DFT results

According to HSE06@PBE, the wurtzite aluminium nitride (101̄0) surface (13.5 Å thick) has an electron affinity (EA) of 2.62 eV. Experiment gives AlN (wurtzite, P63mc) an electron affinity of 1.9 eV (298 K).
At the PBEsol+U level, the hafnium titanate (100) surface (Pmn2₁) (7.8 Å thick) shows an electron affinity (EA) of 3.13 eV.
At the PBE+D3(BJ) level, the rock-salt lithium chloride (110) surface (3.6 Å thick) shows an electron affinity (EA) of 1.80 eV.
According to LDA, a nanosheet of MoSeTe (R3m) (1-layer slab) (remark: doubtful) has an electron affinity (EA) of 4.38 eV.
At the GGA-PBEsol level, the GeSiC (112̄0) surface (P3m1) (10.0 Å thick) shows an electron affinity (EA) of 4.46 eV.
According to PBE+D3(BJ), a nanosheet of HfPtSSe₃ (Pm) (1-layer slab) (remark: doubtful) has an electron affinity (EA) of 4.72 eV.
At the r²SCAN level, the Sc₃Al₂N₅ (100) surface (C2/m) (6.9 Å thick) shows an electron affinity (EA) of 2.77 eV.
According to PBEsol+D3(BJ), a nanosheet of indium(II) telluride (R3m) (layer count 3) (remark: doubtful) has an electron affinity (EA) of 4.20 eV.
According to HSEsol, the cubic disilver oxide (111) surface (Pn3̄m) (10.9 Å thick) has an electron affinity (EA) of 4.33 eV.
According to LDA, a nanosheet of α-mercury(I) molybdate (1-layer slab) has an electron affinity (EA) of 4.39 eV.
At the LDA level, the Si₂CGe (010) surface (Cm) (6.8 Å thick) shows an electron affinity (EA) of 4.89 eV.
According to GGA-PBEsol, the (100) surface of LaCuOSe (P4/nmm) (8.0 Å film) has an electron affinity (EA) of 2.27 eV.
According to PBE0@PBE, the zinc-blende gallium(III) antimonide (110) surface (8.6 Å thick) has an electron affinity (EA) of 3.37 eV. When it is measured, the electron affinity is 4.06 eV (single crystal, (110) face, photoelectric threshold minus gap).
At the LDA level, the InBP₂ (112̄0) surface (R3m) (3.6 Å thick) shows an electron affinity (EA) of 4.42 eV.
At the MS2 level, a nanosheet of SnSSe (remark: doubtful) shows an electron affinity (EA) of 5.23 eV.
At the GGA-PBEsol level, the (100) surface of TaNbO5 (Pmn21) (7.7 Å film) shows an electron affinity (EA) of 4.06 eV.